First-principles data

Calculations on a Si(100)-(2×1) slab with one H per dimer atom, after 5.1 HF molecules per nm² are adsorbed (1.18 nm² slab cell) with r2SCAN+rVV10 (remark: a rebuilt layer, which a real surface needn't reach) yield a no. of broken back bonds (whole cell) of 7. With r2SCAN+rVV10, we obtain for the Au(111) surface carrying 6.9 adsorbed chlorine atoms per nm², with no termination before adsorption (0.87 nm² slab cell) (remark: a rebuilt layer, which a real surface needn't reach) a no. of broken back bonds (whole cell) of 8. Calculations on the surface formed by adsorbing HBr on bare GaN(10-10) at an areal density of 1.0 nm⁻² (0.99 nm² slab cell) with r2SCAN+rVV10 yield a no. of broken back bonds (whole cell) of 0. Calculations on initially clean monoclinic WO$_3$(001) with 2.8 HBr per nm² adsorbed (1.08 nm² slab cell) with r2SCAN+rVV10 yield a no. of broken back bonds (whole cell) of 0. With r2SCAN+rVV10, we obtain for initially adsorbate-free hexagonal La$_2$O$_3$(0001) bearing 3.3 adsorbed HF per nm² (1.20 nm² slab cell) (remark: a rebuilt layer, which a real surface needn't reach) a no. of broken back bonds (whole cell) of 21. Calculations on Cl-substituted H/4H-SiC(000-1) (one H atop each outermost C, 3.1 H per nm² replaced) (0.98 nm² slab cell) with r2SCAN+rVV10 (remark: on the hexagonally stacked one of this polytype's two terraces) yield a no. of broken back bonds (whole cell) of 0. Calculations on initially bare Ir(100), after adsorbing 0.9 Br per nm² (1.18 nm² cell) with r2SCAN+rVV10 yield a no. of broken back bonds (whole cell) of 0. With r2SCAN+rVV10, we obtain for the Pd(111) surface carrying 22.9 adsorbed fluorine atoms per nm², with no termination before adsorption (0.79 nm² slab cell) (remark: a rebuilt layer, which a real surface needn't reach; r2SCAN+rVV10's magnetism here may be an artefact) a no. of broken back bonds (whole cell) of 41. With r2SCAN+rVV10, we obtain for initially bare Ta(110), after adsorbing 19.6 O per nm² (0.92 nm² cell) (remark: a rebuilt layer, which a real surface needn't reach) a no. of broken back bonds (whole cell) of 6. Calculations on the surface formed by adsorbing HCl on bare Cu$_2$O(111) at an areal density of 4.8 nm⁻² (1.24 nm² slab cell) with r2SCAN+rVV10 (remark: a rebuilt layer, which a real surface needn't reach) yield a no. of broken back bonds (whole cell) of 11. With r2SCAN+rVV10, we obtain for diamond(100)-(2×1), with one H on each dimer atom, after replacing 11.9 H per nm² by Br (1.01 nm² slab cell) (remark: a rebuilt layer, which a real surface needn't reach) a no. of broken back bonds (whole cell) of 35.